the gas-phase dissociative electron attachment e⁻ + V(NEtMe)4 → V(NEtMe)3⁻ + NEtMe by r2SCAN-D4//ωB97X-D3(BJ) (remark: not checked against measurements) => thermochemical threshold energy at 0 K 2.47 eV
reaction of RhF6 with HI to form RhF5I and HF in the gas phase by ωB97X-D3(BJ) (remark: spin-contaminated; a ground state's spin is unsure) => Rh-I distance (new bond in the first product) 2.68 Å, Rh-I Mayer bond order (new bond in the first product) 0.68, Hirshfeld charge on the Rh in the first product 0.81 e
oxygen-vacancy–fluorine complex near the interface of an amorphous Al2O3 film on amorphous InGaZnO4, 5.1 Å into the a-Al2O3 from interface 1 by HISS (remark: one site in one model; a nearby site is lower; a lower state of another sort isn't counted; a lower structure may be missing; not checked against measurements) => binding energy (positive if bound) relative to a free F atom (Fermi level at the VBM of amorphous InGaZnO4) 3.18 eV, binding energy (positive if bound) relative to a free F atom (Fermi level at mid-gap of amorphous InGaZnO4) 4.96 eV, binding energy (positive if bound) relative to a free F atom (Fermi level at the CBM of amorphous InGaZnO4) 6.74 eV
methylated a-SiO2 (SiOCH model) with 2.8 Si-CH3 and 1.4 OH per nm², bis(2,4-dimethylpentadienyl)ruthenium adsorbed, 1.45 nm² slab cell, gas phase at 10 Pa by transition-state theory on ωB97M-V//r2SCAN+rVV10 (remark: not checked against measurements; one patch of a glass that a learned potential made; the slab may have a lower form) => log10 of the equilibrium fractional coverage by the intact molecule, ignoring reactions (250 °C) -4.8
gaseous SiCl2(SMe2), name: dichloro(dimethyl sulfide)silicon by B2GP-PLYP-D3(BJ)//ωB97X-D3(BJ) (remark: not checked against measurements) => vertical ionization energy 8.25 eV, adiabatic ionization energy 7.51 eV, adiabatic electron affinity (the anion is in loosely held pieces) 0.71 eV, anion vertical detachment energy (the anion is in loosely held pieces) 1.68 eV
AlN (aluminum nitride), Cd_Al defect, charge state -1, free-carrier scattering neglected, defect concentration 1 × 10²⁰ cm⁻³, T = 300 K, RTA by HSE06 (partly with r2SCAN force constants) + T-matrix and Boltzmann transport (remark: the same calculation in r2SCAN missed its lab check on dopants that give free carriers; the defect's scattering is probably a little low; from a small supercell, whose images affect the defect strongly) => phonon frequency (below which 50% of the heat is carried) 6.2 THz, phonon mean free path (below which 50% of the heat is carried) 64 nm
amorphous oxide with a metal composition of In:Ga:Zn = 3:1:1, In atom (bonded to 6 O; 3.98 Å from the defect) at an O vacancy holding one H (charge +1; as H on metal; the missing O was bonded to 1 In and 3 Zn; nearest metals In at 2.0 Å, Zn at 2.1 Å, Zn at 2.2 Å, Zn at 2.7 Å and Zn at 3.2 Å) by HSE06 on r2SCAN geometries (remark: such values missed their lab check, which had only other elements; a learned potential made the glass) => quadrupole coupling C_Q of ¹¹⁵In 244 MHz
HCl on unpassivated GaN(10-10), coverage 1.01 per nm², reacted: split into Cl (on Ga) and H (on N), 1 Cl-H bond opened by HSE06-D3//r2SCAN+rVV10 (remark: not checked against measurements) => reactive adsorption energy from the gas (negative if exothermic) -3.24 eV
CF3COOH adsorbed on the hydrogen-terminated Si0.5Ge0.5(100) surface with a (2×1) dimer reconstruction and a single H on each dimer atom, molecular adsorbate, areal density 0.82 nm⁻² by rev-vdW-DF2//r2SCAN+rVV10 (remark: not checked against measurements; one random arrangement of the alloy; at best metastable, as a reacted form is lower in r2SCAN+rVV10) => adsorption energy (negative if bound) -0.32 eV
the gas-phase dissociation Si(NMe2)3(OiPr) → Si(NMe2)2(OiPr) + NMe2 by ωB97M-V//ωB97X-D3(BJ) (remark: not checked against measurements) => bond dissociation energy at 0 K 4.39 eV
Ni adatom on Si-terminated fluorite NiSi2(111), unreconstructed surface, lowest-energy termination by PBEsol + transition-state theory with r2SCAN vibrations (remark: the same calculation in r2SCAN missed its lab check on pure metals' adatoms; which defect holds an off-stoichiometry is unsure; a lower path may exist; this ideal face wouldn't be stable in equilibrium) => log10 of the surface mass-transport diffusivity δD in cm³/s at 100 °C (stoichiometric crystal) -45.8, log10 of the surface mass-transport diffusivity δD in cm³/s at 300 °C (stoichiometric crystal) -32.9, log10 of the surface mass-transport diffusivity δD in cm³/s at 400 °C (stoichiometric crystal) -29.3
cation–anion codoped Pca2₁ ZrO2 (Gd on 12.5% of cation sites, F on 6.25% of anion sites), no applied stress, random alloy modelled by one Zr28Gd4O60F4 SQS, single-domain, axis convention: 1 the longest axis, 3 parallel to P on the fluorite-referenced branch by r2SCAN+rVV10 (remark: not checked against measurements) => piezoelectric constant d33 -2.5 pm/V, piezoelectric constant d31 -2.0 pm/V, piezoelectric constant d32 -2.4 pm/V, piezoelectric constant d15 -2.3 pm/V, piezoelectric constant d24 8.6 pm/V, piezoelectric constant d33,f of a clamped film (along c) -4.05 pm/V
the reaction SiH2Cl2* → SiH2Cl* + Cl* on Mo(321) by RPBE//rev-vdW-DF2 (remark: not checked against measurements) => reaction energy (each species adsorbed separately) -3.41 eV
B2 CaPd, r2SCAN-optimized geometry by r2SCAN + spin-orbit coupling + Boltzmann transport with a constant mean free path (remark: the same calculation in r2SCAN missed its lab check) => ordinary weak-field Hall coefficient at 295 K (negative if electron-like) -1.08 ×10⁻¹⁰ m³/C
the gas-phase ion-pair formation e⁻ + GeMe3(SMe) → GeMe2(SMe)⁺ + CH3⁻ + e⁻ by PBE0-D3(BJ)//ωB97X-D3(BJ) (remark: not checked against measurements) => thermochemical threshold energy at 0 K 9.45 eV
dissociative electron ionisation of an isolated AlHBr2 molecule into AlBr2⁺, atomic hydrogen and 2 outgoing electrons by B2GP-PLYP-D3(BJ)//ωB97X-D3(BJ) (remark: not checked against measurements) => thermochemical threshold energy at 0 K 10.92 eV
perovskite cell of 4 SrTiO3 units with 1 of its strontium atoms replaced by barium, (111) film clamped to the lattice of SrRuO3, space group Pm, pseudocubic axes a ≤ b ≤ c by PBEsol on r2SCAN+rVV10 geometries (remark: not checked against measurements; for one orientation of the dopants) => mean Born effective charge of Ti along a 7.06 e, mean Born effective charge of Ti along b 6.96 e, mean Born effective charge of Ti along c 6.96 e, mean Born effective charge of O along a -3.23 e, mean Born effective charge of O along b -3.19 e, mean Born effective charge of O along c -3.19 e
reaction Al(hfac)(CH3)* → Al(CH3)* + hfac* on Cu(111), hfac: hexafluoroacetylacetonate by rev-vdW-DF2 => Al-O distance in the transition state (breaking bond) 2.96 Å, magnitude of the transition state's imaginary frequency (rigid slab) 51 cm-1, net Bader charge on the adsorbate in the transition state 0.12 e, zero-point correction to the forward barrier -0.05 eV
gaseous SiH3(NHtBu), name: (tert-butylamino)silane by binary-encounter-Bethe (BEB) theory on Hartree-Fock orbitals with an ωB97M-V threshold (remark: not checked against measurements) => peak total electron-impact ionization cross section 16.8 Å², electron energy at the peak of the ionization cross section 74 eV
a-InGaZnO4 obtained at a quenching rate of 270 K ps⁻¹, H atom (neighbours Zn at 1.70 Å (which has 4 O); nearest O at 2.33 and 2.37 Å) with the most spin in its sphere at interstitial H (charge 0; as H on metal; nearest metals Zn at 1.7 Å, Ga at 2.4 Å, Zn at 2.5 Å, Ga at 2.8 Å and In at 3.0 Å) by HSE06 on r2SCAN geometries (remark: a learned potential made the glass; the structure isn't a minimum in HSE06; this form is never the stable one in HSE06) => isotropic ¹H hyperfine coupling 980 MHz, principal ¹H hyperfine value (smallest in size) 976 MHz, principal ¹H hyperfine value (middle in size) 981 MHz, principal ¹H hyperfine value (largest in size) 982 MHz
PSG with a 1:8 P:Si atomic ratio (modeled as Si32P4O74), one N2 molecule, lowest-energy interstitial site of one cell, centre 2.73 Å from the nearest pristine host atom, shortest contact with the host N···O 2.74 Å, static configuration by r2SCAN+rVV10 (remark: the glass is a bond-switching model) => Bader charge of the molecule -0.01 e, bond length in the molecule 1.111 Å, largest displacement of an atom of the glass 0.14 Å, strain energy of the glass 0.03 eV
CrB-type HfAl, r2SCAN cell and atomic positions, with b > c > a by HSE06 + Boltzmann transport with a constant mean free path (remark: the same calculation in r2SCAN missed its lab check; so anisotropic that a polycrystal's value can lie far from the mean) => apparent carrier density from the size of the mean Hall coefficient at 295 K 1.15 ×10²² cm⁻³, Hall mobility at 295 K per nm of mean free path 4.23 cm²/(V s)
W(110) (clean surface), tetrakis(tert-butoxo)hafnium adsorbed on a full inhibitor layer of butanethiol (bound by BuSH → C4H9* + S* + ½ H2; 2.7 per nm²), less one molecule per cell,, lateral cell area: 1.48 nm² by transition-state theory on optB88-vdW//r2SCAN+rVV10 (remark: not checked against measurements; with estimated vibrations) => Arrhenius activation energy of molecular desorption (250 °C) 1.43 eV, log10 of the rate constant of molecular desorption in s⁻¹ (150 °C) 3.7, log10 of the rate constant of molecular desorption in s⁻¹ (250 °C) 7.0, log10 of the rate constant of molecular desorption in s⁻¹ (350 °C) 9.2
Al(CH2CHCH2)(CH3)* → Al(CH3)* + CH2CHCH2* on Al/Ni-terminated NiAl(110) by harmonic transition-state theory on optB88-vdW//rev-vdW-DF2 (remark: the same calculation in rev-vdW-DF2 missed its lab check on barriers; no saddle was found on the path) => log10 of the forward rate constant in s⁻¹ (200 °C) 8.9, log10 of the forward rate constant in s⁻¹ (300 °C) 9.6, log10 of the forward rate constant in s⁻¹ (400 °C) 10.1, log10 of the backward rate constant in s⁻¹ (300 °C, per site at unit coverages) 10.4